Simulation summary

compound, symmetry, system, experiment, method, remark, result
Zn3CdSn4As6Sb2, "P1, No. 1", -, -, PET-MAD-S 1.6+D3(BJ) (machine-learned potential), -, formation energy -0.18 eV per atom
Ca3SiO, "Imma, No. 74", "Pd dopant on a Ca site (10-fold site), 1 in 18", -, vdW-DF3-opt1, doubtful: it includes the strain energy of another functional's geometry, substitution energy 1.84 eV
Au-Al compound Au8Al, "I4/mmm, No. 139", -, -, r²SCAN, -, volume 17.2 Å³ per atom
hexagonal TiB2, -, -, "band gap = 0 eV (a metal, no gap)", HSE12s, -, calculated band gap 0.00 eV